Simulation summary

[PBEsol] AuIn2Sn2 (space group Fmm2), (010) surface, 4.9 Å film: average nearest-neighbor distance ⟨dNN⟩ = 2.966 Å, film thickness measured between the outermost atomic centers = 2.639 Å, minimum nearest-neighbour distance = 2.851 Å
[PBE] TiCrH (space group Amm2), (010) surface, 8.0 Å film (remark: doubtful): work function φ = 3.68 eV